Computed values

compound & space group & case & functional & remark & result \\
\hline
ThNi2P2 & P4/nmm & +2.25% biaxial strain in the (100) plane, other dimensions held & r²SCAN & - & avg. NN distance r$_{NN}$ 2.472 angstrom; d$_{min}$(P–first shell) 2.291 angstrom; distance from phosphorus to the furthest atom in its first coordination sphere 2.410 angstrom \\
NbVO$_4$ & No. 65 & - & vdW-DF-C09 & - & magnetic moment per atom 0.31 μB/atom \\
LiLaPbP2 & Pmmm & -2.25% biaxial strain in the (001) plane & PET-OMat-S (machine-learned potential) & - & volume per atom 21.6 A^3/atom \\
Ba2YNi3O7 & Pmmm & - & r²SCAN & - & magnetic moment per atom 0.38 μB/atom \\
BiCd$_2$AsS$_6$ & No. 163 & - & GGA-PBE & doubtful: the gap is so narrow that the bands may be inverted & harmonic mean of the directional hole effective masses 0.792 m_e \\
PdMg$_6$Sb & No. 38 & - & LDA & doubtful: it includes the strain energy of another functional's geometry & E$_{form}$ -0.20 eV per atom \\
W$_3$TiN$_2$ & No. 44 & - & GGA-PBEsol & - & density of states N(E) averaged over approximately E$_F$ ± 0.2 eV 0.363 states/eV per atom \\
Ga$_2$In$_2$SeTe$_3$ & No. 42 & -3% biaxial strain in the (100) plane & RPBE & doubtful: the gap is so narrow that the bands may be crossed or inverted & calculated smallest valence-to-conduction band gap at the same k-point 0.570 eV \\